DFT results

Formula & Symmetry & System & Method & Remark & Substitution energy [eV] \\
\hline
L12 TiAl3 & - & point defect Mg_{Al}, 1 out of 24 & r2SCAN & - & 0.5 \\
cubic BaNbO3 & - & point defect Sb_{Nb}, 1 out of 8 & r2SCAN & doubtful & 5.9 \\
Ti5RhPd4 & P4/mmm, tetragonal & point defect W_{Ti} (site 3 of 3), 1 out of 20 & r2SCAN-L & doubtful: it includes the strain energy of another functional's geometry & 1.4 \\
Pd2Ge & P31m, trigonal & point defect Mn_{Ge} (site 1 of 2), 1 out of 9 & r2SCAN & - & 1.2 \\
hcp Al & P63/mmc, hexagonal & point defect Co_{Al}, 1 out of 36 & PET-OMat-S (machine-learned potential) & - & -0.5 \\
Ba2Pt5Au5 & Pmmm, orthorhombic & point defect Ag_{Au} (6-fold site), 1 out of 10 & r2SCAN+SOC & doubtful: it includes the strain energy of another functional's geometry & 0.3 \\
WAl12 & Im-3, cubic & point defect Zn_{Al}, 1 out of 24 & r2SCAN & - & 0.4 \\
Al2PSb & I-42d, tetragonal & point defect As_{Sb}, 1 out of 16 & r2SCAN+rVV10 & - & -0.7 \\